{"compound": "reduced-density amorphous InGaZnO₄ (ρ = 5.53 g cm⁻³)", "system": "In atom (with a share of the trapped electrons; neighbours O at 2.12, 2.18, 2.25 and 2.41 Å; nearest metal In at 2.84 Å; 1.97 Å from the defect) at an O vacancy holding one H (charge -1; as H on metal; the missing O was bonded to 4 In; nearest metals In at 1.9 Å, In at 2.0 Å, In at 2.5 Å, In at 2.7 Å and Ga at 3.6 Å)", "method": "HSE06 ΔSCF on r2SCAN geometries", "remark": "not checked against measurements; a learned potential made the glass; metals trap two of the electrons, and in HSE06 such forms are almost never as stable as charge +1; includes a lasting rearrangement of the glass; without the cell's charged background, about 0.2 eV higher per unit of positive charge", "indium 3d core-level binding energy minus its mean value in the film without defects [eV]": -0.34}